Calculations on gaseous Cu(hfac)2 (hfac: hexafluoroacetylacetonate) with PBE0-D3(BJ) yield a dipole moment μ of 0.01 D, a HOMO energy of -8.12 eV, a calculated HOMO/LUMO gap, ΔE(H-L) of 4.75 eV, an E_ZPE of 356.3 kJ/mol and a S° at 298 K of 714 J/(mol K). With scalar-relativistic r2SCAN, we obtain for an isolated pair of neutral Li and S atoms (lowest electronic state found, positive if the S end is positive) an electric dipole moment μ(r = 0.6 Å) of 0.41 D, an electric dipole moment μ(r = 0.7 Å) of 0.46 D, an electric dipole moment μ(r = 0.8 Å) of 0.14 D, an electric dipole moment μ(r = 0.9 Å) of -0.87 D, an electric dipole moment μ(r = 1 Å) of -2.42 D and an electric dipole moment μ(r = 1.1 Å) of -3.01 D. Calculations on gaseous InH(CH3)2 with ωB97X-D3(BJ) yield a dipole moment μ of 0.66 D. With ωB97M-V without VV10//ωB97X-D3(BJ), we obtain for gaseous SnH2F2 (name: difluorodihydridotin) a μ of 3.47 D. With scalar-relativistic r2SCAN, we obtain for an isolated pair of neutral Li and K atoms (lowest electronic state found, positive if the K end is positive) an electric dipole moment μ(r = 0.25 Å) of 1.38 D, an electric dipole moment μ(r = 0.3 Å) of 1.20 D, an electric dipole moment μ(r = 0.35 Å) of 1.07 D, an electric dipole moment μ(r = 0.4 Å) of 1.00 D, an electric dipole moment μ(r = 0.45 Å) of 1.06 D and an electric dipole moment μ(r = 0.5 Å) of 1.20 D. With PBE0-D3(BJ), we obtain for gaseous cyclo[CH2CHCHCH2CHCHCHCH] a dipole moment μ of 0.06 D, a HOMO energy of -6.85 eV, a calculated HOMO/LUMO gap, ΔE(H-L) of 6.46 eV, an E_ZPE of 411.5 kJ/mol and a S° at 298 K of 342 J/(mol K). With PBE0-D3(BJ), we obtain for gaseous GaH3(SMe2) an electric dipole moment of 4.32 D, a HOMO level of -7.64 eV, a calculated HOMO-LUMO separation of 7.25 eV, a vibrational zero-point energy of 256.6 kJ/mol, a standard molar entropy S°_m(298 K) of 369 J/(mol K) and a wavenumber of the strongest IR-active mode in the harmonic approximation of 1940 1/cm. Calculations on gaseous AlC8H17O2, the monomer of Al2(C4H7O2)2(Et)4 (C4H7O2 has SMILES CC(=O)C(C)[O-]) (from the crystal with space group P-1, 2 formula units per primitive cell, an ordered model of a disordered crystal) with rev-vdW-DF2 yield a dipole moment μ of 5.13 D.